{"compound": "SiO2(101) (α-cristobalite, single SiOH: 4.9 nm⁻²)", "system": "C atom (in CH3Cl3MoO; bonded to 3 H and O) of the adsorbed product of the step O-MoCl4* + MeOH → O-MoCl3(OMe)* + HCl (earlier: MoCl5 binds at O-H and loses Cl as HCl), coverage 0.61 per nm²", "method": "r²SCAN ΔSCF on r²SCAN+rVV10 geometries", "remark": "not checked against measurements; the product may have lower forms", "BE(C 1s) − BE(1s of C bonded to 3 H and O in gaseous MeOH) [eV]": -0.05, "initial-state part of the C 1s shift (relative to C bonded to 3 H and O in gaseous MeOH) [eV]": 1.33, "final-state (screening) part of the C 1s shift (relative to C bonded to 3 H and O in gaseous MeOH) [eV]": -1.38}